Simulation summary

We ran r²SCAN on Ba4AgIn3 (space group P4/mmm) and found that its K_0 is 23 GPa. When TiNb2V2B6 (space group Cmmm) is calculated with r²SCAN, the K_0 is 272 GPa. We ran r²SCAN+rVV10 on Ba4AsPO (space group Cmcm) and found that its K_0 is 45 GPa. When Ba2Ti6O11N2 (space group Cm) is calculated with r²SCAN, the K_0 is 145 GPa. We ran r²SCAN on Zr3Au2Ga4 (space group C2/m) and found that its K_0 is 126 GPa. We ran r²SCAN on Ba3TiSn2O9 (space group P-3m1) and found that its K_0 is 166 GPa. We ran r²SCAN on Zn2VN3 (space group Cmc21) and found that its K_0 is 171 GPa. We ran r²SCAN on Ba2MgIn3 (space group Cm) and found that its K_0 is 32 GPa. We ran r²SCAN+rVV10 on C14H8CuN8 (space group Cc) and found that its K_0 is 16 GPa. When Ta4MoAs4 (space group I4/m) is calculated with r²SCAN, the K_0 is 139 GPa. We ran r²SCAN on BiInO4 (space group Cmmm) and found that its K_0 is 157 GPa. When Sr2Au3Ga (space group Pmm2) is calculated with r²SCAN, the K_0 is 56 GPa. We ran r²SCAN on La3Ag (space group Imm2) and found that its K_0 is 34 GPa. We ran r²SCAN on Li2CdSn (space group F-43m) and found that its K_0 is 43 GPa. When hexagonal K3Sb is calculated with r²SCAN+rVV10, the K_0 is 14 GPa. When Ho3Cu4Ge4 (space group Immm) is calculated with r²SCAN, the K_0 is 110 GPa. When Y4Ni3Ge (space group Pmm2) is calculated with r²SCAN, the K_0 is 80 GPa. We ran r²SCAN on Ca2Pt3Ga4Sn (space group P-4m2) and found that its K_0 is 99 GPa. We ran r²SCAN+rVV10 on Al2SnTe (space group I-42d) and found that its K_0 is 48 GPa. When Au4SnBi2Sb (space group I4/mmm) is calculated with r²SCAN+rVV10, the K_0 is 89 GPa. We ran r²SCAN+U on BaSnVF6 (space group P1) and found that its K_0 is 41 GPa. We ran r²SCAN on Ba3Ca2Ge2N6 (space group C2/c) and found that its K_0 is 74 GPa. When Ti6NbIn (space group Pm-3) is calculated with r²SCAN, the K_0 is 113 GPa. We ran r²SCAN on La2O2(O2) (space group Amm2) and found that its K_0 is 103 GPa. When BaMgGa3 (space group I-4m2) is calculated with r²SCAN, the K_0 is 47 GPa. When LaAgZn (space group Imm2) is calculated with r²SCAN, the K_0 is 60 GPa. When BaCa3Ni (space group Pm-3m) is calculated with r²SCAN, the K_0 is 22 GPa. We ran r²SCAN+U on Zn3MnFe8O16 (space group P-4m2) and found that its K_0 is 181 GPa. We ran r²SCAN on URe2 (space group Cmcm) and found that its K_0 is 193 GPa. When Ba2IrNbO6 (space group Fm-3m) is calculated with r²SCAN, the K_0 is 186 GPa. We ran r²SCAN on Sc5InGa2 (space group I4/mcm) and found that its K_0 is 73 GPa. When Y3Rh2Si4 (space group C2/m) is calculated with r²SCAN, the K_0 is 116 GPa.